Simulation summary

Task: estimate the DFT-PBE result for La5NiPb3 (space group P63/mcm).
Answer: formation energy -0.54 eV per atom

Q: What does DFT-r2SCAN give for V7Ni2Sb8 (space group Cm)?
A: The formation energy is -0.20 eV per atom.

Q: What does DFT-r2SCAN give for La2Ti2O3Se2 (space group I4/mmm)?
A: The formation energy is -2.75 eV per atom.

Task: estimate the r2SCAN+U result for triple perovskite Ba₃CoTa₂O₉.
Answer: formation energy -3.15 eV per atom

Task: estimate the r2SCAN+U result for PbNi₃O₆ (lead nickel oxide) (space group #162).
Answer: formation energy -0.97 eV per atom

Task: estimate the r2SCANh result for FeO (iron oxide) (space group #131).
Answer: formation energy -1.45 eV per atom
In experiments on FeO (Fm-3m), the formation enthalpy is -272 kJ/mol.

Task: estimate the DFT-r2SCAN result for the Li-Eu-Pb compound Li₂EuPb (space group #225).
Answer: formation energy -0.51 eV per atom

Task: estimate the DFT-r2SCAN result for LiPtZn2 (space group Fm-3m).
Answer: formation energy -0.59 eV per atom

Task: estimate the DFT-PBEsol result for Fe₅Si₃C (space group #193).
Answer: formation energy -0.34 eV per atom

Task: estimate the DFT-PBE result for La₅Bi₃Br (lanthanum bismuth bromide) (space group #193).
Answer: formation energy -1.09 eV per atom

Task: estimate the DFT-PBE result for ScTiBe4 (space group F-43m).
Answer: formation energy -0.09 eV per atom

Q: What does DFT-r2SCAN give for Sn₂P₂Se₆ (space group #14)?
A: The formation energy is -0.29 eV per atom.

Task: estimate the DFT-r2SCAN result for ScNbO₄ (scandium niobium oxide) (space group #12).
Answer: formation energy -3.19 eV per atom

Task: estimate the DFT-PBE result for Cs3Cl4 (space group I4/mmm).
Answer: formation energy -1.73 eV per atom

Task: estimate the r2SCAN+rVV10 result for AgBiOS (space group #129).
Answer: formation energy -0.75 eV per atom

Q: What does DFT-PBE give for the Li-La-Co compound LiLa₂Co₆ (space group #141)?
A: The formation energy is 0.02 eV per atom.